Simulation summary

r²SCAN predicts that a neutral missing Mg atom (v(Mg)) (next to 2 In and 10 Mg) in Mg14InBi (P-6m2) (48-atom cell) has a mean outward shift of the defect site's first shell of neighbours of -0.035 Å and a largest shift of a host atom of 0.085 Å.
r2SCAN+D3(BJ) predicts that a neutral S vacancy (site 3 of 5) in TiSn3S5Se3 (P1) (24-atom cell) has a mean outward shift of the defect site's first shell of neighbours of 0.042 Å and a largest shift of a host atom of 0.519 Å.